DFT results

We ran harmonic transition-state theory on rev-vdW-DF2 on the reaction MoOI2* → MoI2* + O* on Mo(110) (remark: this method missed its lab check on barriers; the saddle has no imaginary mode on a rigid slab) and found that its lg(k_fwd/s⁻¹) at 200 °C is 11.1, its lg(k_fwd/s⁻¹) at 300 °C is 11.4 and its lg(k_fwd/s⁻¹) at 400 °C is 11.5.
When COOH* dissociation to CO2* + H* at the (111) surface of nickel is calculated with harmonic transition-state theory on rev-vdW-DF2 (remark: this method missed its lab check on barriers), the lg(k_fwd/s⁻¹) at 200 °C is 5.6, the lg(k_fwd/s⁻¹) at 300 °C is 7.0, the lg(k_fwd/s⁻¹) at 400 °C is 7.9 and the common logarithm of the rate constant of the back reaction in s⁻¹ per site, at 300 °C and unit coverages is 2.7.
When the reaction TiF* + H* → Ti* + HF* on Al-terminated γ-TiAl(110) is calculated with harmonic transition-state theory on RPBE//rev-vdW-DF2 (remark: may include the slab's own magnetism; the saddle is only one stage's, and another may be higher; DFT didn't follow the whole path), the log₁₀(k_1/s⁻¹), forward step, per site with θ = 1 for each adsorbed reactant, T = 200 °C is -12.6, the log₁₀(k_1/s⁻¹), forward step, per site with θ = 1 for each adsorbed reactant, T = 300 °C is -8.1 and the log₁₀(k_1/s⁻¹), forward step, per site with θ = 1 for each adsorbed reactant, T = 400 °C is -4.9.
When the reaction RuO(tmm)* → RuO* + tmm* on Ru(0001) (tmm: trimethylenemethane) is calculated with harmonic transition-state theory on optB88-vdW//rev-vdW-DF2 (remark: the same calculation in rev-vdW-DF2 missed its lab check on barriers), the lg(k_fwd/s⁻¹) at 200 °C is 6.5, the lg(k_fwd/s⁻¹) at 300 °C is 7.7, the lg(k_fwd/s⁻¹) at 400 °C is 8.6 and the common logarithm of the rate constant of the back reaction in s⁻¹ per site, at 300 °C and unit coverages is 6.6.
We ran harmonic transition-state theory on RPBE//rev-vdW-DF2 on the reaction Ti(CH3)2(Cp)* → Ti(CH3)(Cp)* + CH3* on Al-terminated Al3Ti(110) and found that its lg(k_fwd/s⁻¹) at 200 °C is 12.2, its lg(k_fwd/s⁻¹) at 300 °C is 12.4, its lg(k_fwd/s⁻¹) at 400 °C is 12.4 and its common logarithm of the rate constant of the back reaction in s⁻¹ per site, at 300 °C and unit coverages is 9.0.
We ran harmonic transition-state theory on optB88-vdW//rev-vdW-DF2 on CCCHCHCHCHCHO* dissociation to CCCHCHCHCHCO* + H* at the (111) surface of copper (remark: the same calculation in rev-vdW-DF2 missed its lab check on barriers) and found that its lg(k_fwd/s⁻¹) at 200 °C is 1.1, its lg(k_fwd/s⁻¹) at 300 °C is 3.4, its lg(k_fwd/s⁻¹) at 400 °C is 5.0 and its common logarithm of the rate constant of the back reaction in s⁻¹ per site, at 300 °C and unit coverages is 6.1.
When the reaction cyclo[CH2CH2CH2CHCH]* → cyclo[CH2CH2CHCHCH]* + H* on Si-terminated hexagonal MoSi2(10-11) is calculated with harmonic transition-state theory on optB88-vdW//rev-vdW-DF2 (remark: the same calculation in rev-vdW-DF2 missed its lab check on barriers; a much lower path may exist), the lg(k_fwd/s⁻¹) at 200 °C is -1.5, the lg(k_fwd/s⁻¹) at 300 °C is 1.1, the lg(k_fwd/s⁻¹) at 400 °C is 3.0, the common logarithm of the rate constant of the back reaction in s⁻¹ per site, at 300 °C and unit coverages is 5.4 and the log10 of the reaction probability per gas-surface collision at 300 °C is -4.8.
When Br loss from TiBr4* to give TiBr3* and Br* on Si-terminated C49-TiSi2(021) (a axis shortest, b axis longest) is calculated with harmonic transition-state theory on optB88-vdW//rev-vdW-DF2 (remark: the same calculation in rev-vdW-DF2 missed its lab check on barriers; DFT didn't follow the whole path), the lg(k_fwd/s⁻¹) at 200 °C is 11.6, the lg(k_fwd/s⁻¹) at 300 °C is 11.8, the lg(k_fwd/s⁻¹) at 400 °C is 11.8 and the log10 of the reaction probability per gas-surface collision at 300 °C is -0.1.